Simulation summary

When the (11$\bar{2}$0) face of CaGaGeH [P3m1, No. 156] (6.2 Å film) is calculated with DFT-LDA, the ionization potential is 4.17 eV.